First-principles data

Crystal, Space group, System, Theory, Net spin moment of the cell [μB], Largest spin moment on one atom [μB]
GeCu2O4, C2/c, "titanium dopant on a germanium site (TiGe), 1 in 4", r²SCAN, 0.000, 0.685
MgV2O5, Cmcm, "tungsten dopant on a vanadium site (W_{V}), 1 in 12", GGA-PBEsol, 11, 0.750